Mn3Ga2Al (No. 65), transition: Néel by r2SCAN disordered spins → mean-field Néel temperature T_N from disordered spin configurations 1140 K
MgNi2O3 (No. 71), transition: Néel by r2SCAN disordered spins → mean-field Néel temperature T_N from disordered spin configurations 498 K